- NbW<sub>3</sub>Be<sub>8</sub> (space group P3m1, #156): r2SCAN electrons per atom (filled shells, Nb 4d) 4.1, band centre from the Fermi level (filled shells, Nb 4d) -2.13 eV, electrons per atom (filled shells, W 5d) 4.8, band centre from the Fermi level (filled shells, W 5d) -2.35 eV
- CoZnSn (space group Cmcm): r2SCAN electrons per atom (filled shells, Co 3d) 8.1, band centre from the Fermi level (filled shells, Co 3d) -1.64 eV, electrons per atom (filled shells, Zn 3d) 10, band centre from the Fermi level (filled shells, Zn 3d) -7.62 eV, electrons per atom (filled shells, Sn 5s) 1.6, band centre from the Fermi level (filled shells, Sn 5s) -7.59 eV
- Mg2CuAu (space group Fm-3m): r2SCAN electrons per atom (filled shells, Cu 3d) 9.9, band centre from the Fermi level (filled shells, Cu 3d) -3.02 eV, electrons per atom (filled shells, Au 5d) 9.8, band centre from the Fermi level (filled shells, Au 5d) -5.33 eV
- Y<sub>2</sub>Ni<sub>4</sub>ZnGa<sub>3</sub> (space group P-4m2, #115): r2SCAN electrons per atom (filled shells, Ga 4s) 1.3, band centre from the Fermi level (filled shells, Ga 4s) -6.94 eV, electrons per atom (filled shells, Ga 4p) 2.6, band centre from the Fermi level (filled shells, Ga 4p) -2.91 eV
- CH4Co2O7P2 (space group C2/c): r²SCAN+rVV10 electrons per atom (filled shells, Co 3d) 7.2, band centre from the valence band top (filled shells, Co 3d) -2.17 eV, electrons per atom (filled shells, H 1s) 0.5, band centre from the valence band top (filled shells, H 1s) -7.51 eV, electrons per atom (filled shells, C 2p) 3.6, band centre from the valence band top (filled shells, C 2p) -6.11 eV
- Ni<sub>14</sub>IrPt (space group Amm2, #38): r2SCAN electrons per atom (filled shells, Ni 3d) 8.8, band centre from the Fermi level (filled shells, Ni 3d) -2.27 eV, electrons per atom (filled shells, Ir 5d) 8.1, band centre from the Fermi level (filled shells, Ir 5d) -3.63 eV, electrons per atom (filled shells, Pt 5d) 9.0, band centre from the Fermi level (filled shells, Pt 5d) -4.44 eV
- Cs<sub>2</sub>Rb<sub>3</sub>TlCl<sub>6</sub> (space group C2/m, #12): r²SCAN+rVV10 electrons per atom (filled shells, Cs 5p) 6.0, band centre from the valence band top (filled shells, Cs 5p) -6.39 eV, electrons per atom (filled shells, Rb 4p) 6.0, band centre from the valence band top (filled shells, Rb 4p) -8.83 eV, electrons per atom (filled shells, Tl 6s) 1.9, band centre from the valence band top (filled shells, Tl 6s) -2.91 eV
- ScTi2SnC (space group P4/mmm): r2SCAN electrons per atom (filled shells, Sc 3d) 2.0, band centre from the Fermi level (filled shells, Sc 3d) -2.56 eV, electrons per atom (filled shells, Ti 3d) 2.9, band centre from the Fermi level (filled shells, Ti 3d) -2.09 eV, electrons per atom (filled shells, Sn 5s) 1.4, band centre from the Fermi level (filled shells, Sn 5s) -8.41 eV
- Au<sub>4</sub>ZnSn (space group P2/m, #10): r2SCAN electrons per atom (filled shells, Au 5d) 9.7, band centre from the Fermi level (filled shells, Au 5d) -4.63 eV, electrons per atom (filled shells, Zn 3d) 10, band centre from the Fermi level (filled shells, Zn 3d) -7.55 eV, electrons per atom (filled shells, Sn 5s) 1.7, band centre from the Fermi level (filled shells, Sn 5s) -7.00 eV
- MoSb<sub>2</sub>O<sub>6</sub> (space group P-1, #2): r2SCAN electrons per atom (filled shells, O 2p) 4.9, band centre from the valence band top (filled shells, O 2p) -3.25 eV
- Ni2PtZn2 (space group C2/m): r2SCAN electrons per atom (filled shells, Ni 3d) 9.0, band centre from the Fermi level (filled shells, Ni 3d) -1.51 eV, electrons per atom (filled shells, Pt 5d) 9.3, band centre from the Fermi level (filled shells, Pt 5d) -3.69 eV, electrons per atom (filled shells, Zn 3d) 10, band centre from the Fermi level (filled shells, Zn 3d) -7.54 eV
- Cu6Ga2Al (space group C2/m): r2SCAN electrons per atom (filled shells, Cu 3d) 9.7, band centre from the Fermi level (filled shells, Cu 3d) -3.61 eV, electrons per atom (filled shells, Ga 4s) 1.2, band centre from the Fermi level (filled shells, Ga 4s) -7.44 eV, electrons per atom (filled shells, Ga 4p) 2.8, band centre from the Fermi level (filled shells, Ga 4p) -4.26 eV
- AgZn<sub>4</sub>Al<sub>7</sub> (space group P-3m1, #164): r2SCAN electrons per atom (filled shells, Ag 4d) 9.8, band centre from the Fermi level (filled shells, Ag 4d) -5.79 eV, electrons per atom (filled shells, Zn 3d) 9.9, band centre from the Fermi level (filled shells, Zn 3d) -7.93 eV, electrons per atom (filled shells, Al 3p) 2.5, band centre from the Fermi level (filled shells, Al 3p) -4.47 eV
- ordered Ba<sub>0.875</sub>Sr<sub>0.125</sub>TiO<sub>3</sub> (space group I4mm, #107): r2SCAN electrons per atom (filled shells, Ba 5p) 5.9, band centre from the valence band top (filled shells, Ba 5p) -10.23 eV, electrons per atom (filled shells, Ti 3d) 2.0, band centre from the valence band top (filled shells, Ti 3d) -3.10 eV, electrons per atom (filled shells, O 2p) 5.1, band centre from the valence band top (filled shells, O 2p) -2.19 eV
- AgBiO3 (space group R-3): r2SCAN electrons per atom (filled shells, Ag 4d) 9.8, band centre from the Fermi level (filled shells, Ag 4d) -1.47 eV, electrons per atom (filled shells, Bi 6s) 1.1, band centre from the Fermi level (filled shells, Bi 6s) -9.53 eV, electrons per atom (filled shells, Bi 6p) 1.1, band centre from the Fermi level (filled shells, Bi 6p) -4.71 eV
- Sr<sub>3</sub>Ga<sub>2</sub>Ge<sub>2</sub> (space group Immm, #71): r2SCAN electrons per atom (filled shells, Ga 4s) 1.2, band centre from the Fermi level (filled shells, Ga 4s) -6.86 eV, electrons per atom (filled shells, Ga 4p) 2.6, band centre from the Fermi level (filled shells, Ga 4p) -2.80 eV, electrons per atom (filled shells, Ge 4s) 1.5, band centre from the Fermi level (filled shells, Ge 4s) -8.37 eV